Calculated properties

interstitial F at the coincidence interface of Al-terminated θ-CuAl2(001) with Ti(0001), one solute atom per 1.08 nm², matched at 3:15 surface cells, rotated by 15°, Ti strained by 0.1% and -3.6% by r2SCAN meta-GGA (remark: not checked against measurements; an idealized interface, with no sites tried inside the Ti; the partner has distorted; may depend strongly on the coverage; the host has moments that may be an artifact; the interface was relaxed in a higher electronic state; the conductor would break within itself first; the fracture surfaces are metastable) -> interstitial-solute segregation energy to the CuAl2 fracture surface from bulk CuAl2 (negative for favorable segregation) -1.76 eV
interstitial H in the coincidence interface of θ-CuAl2(001), terminated by Al, with WC-type TaN(0001), terminated by Ta, interfacial solute density of one atom per 1.08 nm², 3:15 surface cells in coincidence at 15°, TaN side strained by 0.1% and -3.7% by r2SCAN meta-GGA (remark: not checked against measurements; an idealized interface, with no sites tried inside the TaN; the host has moments that may be an artifact; the conductor would break within itself first; the fracture surfaces are metastable) -> interstitial-solute segregation energy to the CuAl2 fracture surface from bulk CuAl2 (negative for favorable segregation) -0.72 eV